Simulation summary

monoclinic ZrO2 [P21/c], Ca on Zr's site next to Sr on Zr's site; HSE06 (remark: the host may rearrange around Ca_Zr–Sr_Zr(+1); a lower state of Ca_Zr–Sr_Zr(+1) may be missing; the host may rearrange around Ca_Zr(0); the host may rearrange around Sr_Zr(+2)); binding energy (positive if they attract) (Fermi level at the host's own trapped hole's level): 1.60 eV
4H-silicon carbide [P6_3mc], aluminum-carbon pair (Al_Si–C_i); HSE06; binding energy (positive if they attract) (Fermi level at the valence band's top): 1.49 eV; binding energy (positive if they attract) (Fermi level at mid-gap): 0.87 eV; binding energy (positive if they attract) (Fermi level at the conduction band's bottom): -0.54 eV; binding energy (positive if they attract) (between neutral defects): 2.28 eV
alpha-quartz silica [P3_221], tin-tin pair (SnSi–SnSi); HSE06; binding energy (positive if they attract) (Sn_Si(0) + Sn_Si(0) → Sn_Si–Sn_Si(0)): -0.19 eV
monoclinic hafnium oxide [P2_1/c], indium-fluorine pair (In_Hf–F_i); PBE0 (remark: In_Hf–F_i can rearrange into a lower defect; F_i can rearrange into a lower defect); binding energy (positive if they attract) (In_Hf(-1) + F_i(-1) → In_Hf–F_i(-2)): -0.06 eV